crystal & symmetry & functional & bulk modulus B [GPa] \\
\hline
Sc8AlInSe2S4 & C2/m & PBEsol & 89 \\
Mo8 Ti1 & C2/m & PBEsol & 261 \\
Fe3 Ni8 & C2/m & EAM (force field) & 235 \\
KLiTe & P4/nmm & PBEsol & 21 \\
Bi1 C2 In1 Nb4 & P$\bar{6}$m2 & MACE-MPA-0 (machine-learned potential) & 150 \\
Hf1 N4 Sc5 & C2/m & MACE-MPA-0 (machine-learned potential) & 131 \\
Al2 Mo1 W5 & P$\bar{4}$m2 & r2SCAN & 262 \\
As1 Cu1 Li1 Rb1 & P2$_1$/m & PBEsol & 25 \\
Al2 S2 Se2 Sr1 & Cccm & r2SCAN & 37 \\
Ti2TaC2N & P-3m1 & MACE-MPA-0 (machine-learned potential) & 305 \\
Al5 Ir1 Ni2 Rh2 & R3m & PBEsol & 201 \\
Sc2Ag3 & I4/mmm & PBEsol & 98 \\
Al3 O2 S1 Y9 & P$\bar{3}$m1 & PBEsol & 84 \\
La3 Rh1 Se2 & I4/mmm & PBEsol & 72 \\
Ag1 Al1 Li1 Sc1 Se4 & I$\bar{4}$ & vdW-DF-cx & 42 \\
Li2 Na1 Rh3 S6 & R$\bar{3}$ & PET-OMat-S (machine-learned potential) & 68 \\
Cl5 Fr4 I1 K2 & P$\bar{3}$m1 & PBEsol & 14 \\
Al2 Ca1 Se4 & I422 & PBEsol & 38 \\
Pd1 Ru4 Ti5 & P4/mmm & PBEsol & 218 \\
Au1 Bi8 Ni3 & R$\bar{3}$ & PBEsol & 81 \\
In2 Pd1 & I4/mcm & MACE-MPA-0 (machine-learned potential) & 67 \\
C2 N3 Nb4 W1 & P3m1 & HSE06 & 335 \\
Bi4 Se5 Te1 & Cm & GFN1-xTB (tight binding) & 48 \\
Pb1 Ru2 Sn3 & Fmm2 & SevenNet-l3i5 (machine-learned potential) & 92 \\
Al4 As1 In2 P5 & P3m1 & LDA & 81 \\
Al6 Ga1 In1 N8 & P3m1 & PET-OMat-S (machine-learned potential) & 177 \\
As3 Nb4 P1 Rh4 & Pm & PET-MAD-S 1.6 (machine-learned potential) & 206 \\
C1 N2 Ti9 Zn3 & P$\bar{3}$m1 & PET-MAD-S 1.6 (machine-learned potential) & 153 \\
La2 Ni1 Pd1 Zn1 & Cm & r2SCAN & 77 \\
Ta2 Ti2 Zn1 & Fmmm & PBEsol & 141 \\
Co2Pd2Ni & I4mm & PBEsol & 219 \\
Cd3 Te5 Zn2 & Cm & PET-MAD-S 1.6 (machine-learned potential) & 41 \\